[DFT-r2SCAN] Hf2Pd4In3 [P-3m1]: E_f = -0.6 eV/atom
[DFT-r2SCAN] YScCo2Ge2 [P-3m1]: E_f = -0.7 eV/atom
[r²SCAN+rVV10] CuHgPaTe3 [P21/m]: E_f = -0.5 eV/atom
[DFT-r2SCAN] Cs2KSnF8 [P2/m]: E_f = -2.7 eV/atom
[DFT-r2SCAN] Y8NiAg2 [Cm]: E_f = -0.1 eV/atom
[r²SCAN+U] Zn3Cr4(PO4)6 [P-1]: E_f = -2.4 eV/atom
[DFT-r2SCAN] Rh6Ga5Sn [Cmmm]: E_f = -0.6 eV/atom
[r²SCAN+rVV10] Tl2RaS2 [R-3m]: E_f = -1.2 eV/atom
[DFT-r2SCAN] Rb2KCuO2 [Pnnm]: E_f = -1.1 eV/atom
[DFT-r2SCAN] ThRhSi3 [I4mm]: E_f = -0.8 eV/atom
[DFT-r2SCAN] Co3IrSb12 [R-3]: E_f = -0.2 eV/atom
[r²SCAN+U] Ti3O(PO4)3 [P2_1/m]: E_f = -2.9 eV/atom